DFT results

crystal & space group & system & functional & orientationally averaged effective hole mass (harmonic average) [mₑ] \\
\hline
Sn2SSe3 & P-3m1 & (0001)-plane biaxial strain: +1%, cell clamped out of plane & GLLB-SC & 0.694 \\
potassium lutetium sulfide (KLuS2) & R-3m & at a pressure of 0.5 GPa & DFT (LDA) & 0.446 \\